DFT results

- GdMoO4 (I41/amd), (110) surface, ending in half a plane of O over half a plane of GdMo, half a plane of O and 2 O, from the bulk band edges: r2SCAN+U ionisation energy 5.12 eV
- AgCu$_{2}$PSe$_{4}$ (I$\bar{4}$2m), Cu self-interstitial (Cu$_{\mathrm{i}}$): r2SCAN with HSE06 band edges (remark: further charges may be stable) ZPL for capture of a valence-band hole (initial charge state -1) 1.02 eV, lattice relaxation energy for hole capture by the -1 charge state 0.21 eV, mean phonon energy ħω for hole capture at q = -1 18 meV, Huang–Rhys factor S (lower bound, hole capture, q = -1) 12.1, classical barrier ΔE$_{b}$ for non-radiative hole capture in the -1 charge state 0.77 eV, luminescence band maximum for radiative capture of a hole by the defect with charge -1 0.81 eV
- Ti$_{3}$C$_{2}$N (Immm), (101) slab, terminated by TiC over TiN: r2SCAN mean of the two principal surface stresses (tension positive) 0.9 N/m
- CdIn$_{4}$P$_{4}$S (R3m), (01$\bar{1}$20) slab, terminated by CdIn$_{4}$P$_{4}$S over CdIn$_{4}$P$_{4}$S, from the bulk band edges: r2SCAN+rVV10 ionisation energy 5.33 eV